Computed values

1. tungsten atom replacing aluminum at the Σ3 [1-10](111) symmetric tilt grain boundary in NiAl of CsCl type, substitutional at the most compressed Al site, one solute per 0.57 nm²: r²SCAN (remark: not checked against measurements) E_seg relative to a substitutional site in bulk NiAl (negative if bound) 0.02 eV